Q: What does PET-OMat-S (machine-learned potential) give for rhombohedral In2Al2As3Sb in R3m?
A: The lowest optical phonon at the zone centre (negative if imaginary) is 30.73 cm⁻¹.